First-principles data

HfZrO4 [Pc], F on O's site next to N on O's site, polar orthorhombic phase, Hf and Zr in alternate (001) planes, charge -2, on the O site with 2 Zr at 2.04 to 2.16 Å and 1 Hf at 2.13 Å and the O site with 2 Hf at 2.12 to 2.24 Å and 2 Zr at 2.15 to 2.26 Å / r2SCAN (remark: such values missed their lab check) / initial-state chemical shift of the oxygen 1s binding energy, referenced to the perfect lattice, for the atom with the higher value of 2 distinct kinds lying 4.0 Å from the centre of the defect: -0.11 eV / O 1s XPS binding energy shift from the pristine host (initial-state approximation, one atom 4.1 Å away from the defect center): -0.26 eV / O 1s XPS binding energy shift from the pristine host (initial-state approximation, one atom 6.6 Å away from the defect center): -0.50 eV
interstitially dissolved O at the 53° asymmetric (12 -10 -2 3)/(-4 -6 10 13) grain boundary of hcp Ru, 161 sites prescreened with a machine-learned potential, this one at rank 83 from the most stable, 0.77 solute atoms per square nanometre / LAK + Landauer transport (remark: the same calculation in r2SCAN missed its lab check on pure metals' clean boundaries) / solute contribution to the specific grain boundary resistance: 0.035 fΩ m² / areal resistance: 0.830 fΩ m² / mean R for electrons entering the boundary from the (12 -10 -2 3) grain: 53.3 % / mean R for electrons entering the boundary from the (-4 -6 10 13) grain: 60.4 % / Landauer–Büttiker conductance per unit area: 0.6851 ×10¹⁵ S/m²
α-aluminum(III) oxide [R-3c], v<sub>O</sub>-Si<sub>Al</sub> associate, charge 0, spin 1/2, about C1 symmetry, nucleus: O with 4 Al at 1.84 to 2.04 Å, 4.18 Å from the atom with the most spin / HSE06 (remark: this charge is never the stable one) / Fermi contact hyperfine coupling a<sub>iso</sub> of ¹⁷O: -56.8 MHz / ¹⁷O anisotropic HFCC A<sub>aniso</sub> (A∥ = A<sub>iso</sub> + 2A_aniso): -5.65 MHz / ¹⁷O C<sub>Q</sub>: 2.51 MHz / EFG asymmetry parameter η: 0.37 / N↑ − N↓ in the atom's Voronoi cell: 0.051 electrons / s-orbital spin population in the atom's PAW sphere: 0.006 electrons
the gas-phase reaction HfI4 + Si(NH2)4 → Hf(NH2)I3 + SiI(NH2)3, second reactant: a molecular model of an amino group; surface modeled: silicon nitride / ωB97M-V//ωB97X-D3(BJ) (remark: another of the model's groups binds in the highest saddle, which may lie too low) / Eckart transmission coefficient for the highest-energy transition state at 100 °C: 1 / Eckart transmission coefficient for the highest-energy transition state at 200 °C: 1 / Eckart transmission coefficient for the highest-energy transition state at 300 °C: 1 / Eckart transmission coefficient for the highest-energy transition state at 400 °C: 1